Computed values

monoclinic AlIn2GaTe2SeS (Cm) by HISS → calculated band-gap energy 1.8 eV